Simulation summary

compound	case	method	remark	result
Si(111) with every top Si atom bearing a single H	etch step (*Si)SiH2(OH) → *Si(OH) + SiH2(g) (SiH2 leaving), lateral cell area of 1.15 nm²	RPBE//r²SCAN+rVV10	r2SCAN+rVV10 missed its lab check on barriers; the products lie above the transition state; the saddle covers only part of the step	activation energy 1.95 eV
amorphous SiO2 with an OH coverage of 4.1 nm⁻²	etch step (*O)3Si(OH) + HF(g) + HF(g) → (*O)3SiF + HF(g) + H2O(g) (HF replacing OH, with a second HF as the proton's relay), 1.45 nm² cell, Si site starting with 1.60, 1.63, 1.64 and 1.64 Å bonds to O	ωB97M-V//r²SCAN+rVV10	r2SCAN+rVV10 missed its lab check on barriers; one patch of a glass that a learned potential made; one site of one small amorphous model; the surface is metastable, as it has a lower form	E_a from the adsorbed state 0.80 eV; transition-state energy vs. reactants at infinite separation -0.35 eV; E_TS − E_products(ads) 1.12 eV; overall energy barrier, desorption included (largest energy rise from any state to any later state) 1.20 eV